Calculated properties

| compound | symmetry | system | functional | M_biaxial (small-strain limit) [GPa] |
|---|---|---|---|---|
| Al₃Nb | #139 | D0₂₂ structure, equibiaxial tension in (100), normal direction relaxed | r²SCAN | 288 |